First-principles data

| Compound | Method | Remark | Thermochemical threshold energy at 0 K [eV] |
|---|---|---|---|
| reaction YOF(g) + e⁻ → YF⁺(g) + O(g) + 2e⁻ | B2GP-PLYP-D3(BJ)//ωB97X-D3(BJ) | not checked against measurements | 12.72 |
| gas-phase dissociative electron attachment e⁻ + TeMe(SH) → Te(SH) + CH3⁻ | B2GP-PLYP-D3(BJ)//ωB97X-D3(BJ) | not checked against measurements | 2.17 |
| the gas-phase dissociative electron attachment e⁻ + TiOCl2 → TiCl2 + O⁻ | r2SCAN-D4//ωB97X-D3(BJ) | not checked against measurements | 5.36 |
| gas-phase dissociative ionization e⁻ + BCl2(NMe3) → BCl2⁺ + NMe3 + 2 e⁻ | PBE0-D3(BJ)//ωB97X-D3(BJ) | not checked against measurements | 8.91 |